DFT results

Task: estimate the r2SCAN+rVV10 result for MoOF4 adsorbed on a full inhibitor layer of acetic acid (bound by AcOH + NH2* → C2H3O2* + NH3; 4.3 per nm²), less one molecule per cell, on amorphous Si3N4 surface with 4.3 NH2 nm⁻² and 4.3 NH nm⁻² (surface cell area 1.16 nm²) (remark: one patch of a glass that a learned potential made; the slab has a lower form).
Answer: shortest adsorbate–surface F–H distance (F of the adsorbate, H of the surface) 2.03 angstrom, nearest-neighbour distance from the molecule's Mo to inhibitor O 2.27 angstrom, vertical distance of the precursor's Mo above the undisturbed layer's highest heavy atom 0.3 angstrom and q_Bader of the adsorbed molecule -0.10 e